Hg dopant in Al12Ga20In4N36 | VASP (HSE06 on PBE+U geometries) | luminescence energy 2.16 eV | radiative electron capture coefficient 0.230 10⁻¹³ cm³/s
Cd in Al15Ga15In6N36 | HSE06 with charge correction, and PBE+U band edges corrected to HSE06 | luminescence energy 2.21 eV